{"compound": "ScZrP2", "space_group": "R-3m", "method": "r2SCAN", "bulk resistivity at room temperature [μΩ-cm]": 19}